First-principles data

| Compound | Space group | Method | Remark | Mixing energy relative to AlAsO₄ and AlPO₄ in the P3121 structure [meV atom⁻¹] |
|---|---|---|---|---|
| Al3As2PO12 | C2 | HSEsol | doubtful: it includes the strain energy of another functional's geometry | 0.825 |